DFT results

CdAs2 [No. 98], hole self-trapping by r2SCAN+rVV10 (remark: no self-trapped carrier was found) -> trapping energy E_trap 0.00 eV
Al6NaRb2F21 [No. 5], hole self-trapping by r2SCAN meta-GGA (remark: By its imaginary polar vibration the perfect crystal would distort at 0 K, and these numbers are for the undistorted form) -> trapping energy E_trap 1.97 eV, energy level above the valence band maximum 4.69 eV, energy cost of the lattice distortion 2.72 eV, activation energy for hopping 0.89 eV
rhombohedral BaTiO3 [R3m], self-trapped hole by r2SCAN meta-GGA -> trapping energy E_trap 0.29 eV, energy level above the valence band maximum 1.12 eV, energy cost of the lattice distortion 0.83 eV
IrSiS [No. 14], hole self-trapping by r2SCAN meta-GGA (remark: no self-trapped carrier was found) -> trapping energy E_trap 0.00 eV
Ge8Te7Se [R3m], self-trapped electron by r2SCAN+rVV10 (remark: no self-trapped carrier was found) -> trapping energy E_trap 0.00 eV
W2Li2O7 [No. 2], self-trapped electron polaron by r2SCAN meta-GGA -> trapping energy E_trap 0.77 eV, Ec − Et 1.84 eV, energy cost of the lattice distortion 1.07 eV, activation energy for hopping 0.29 eV
MgBi2O4 [No. 12], self-trapped electron polaron by r2SCAN meta-GGA (remark: no self-trapped carrier was found) -> trapping energy E_trap 0.00 eV
Cd2SiAs4 [Pnma], self-trapped electron by r2SCAN meta-GGA (remark: no self-trapped carrier was found) -> trapping energy E_trap 0.00 eV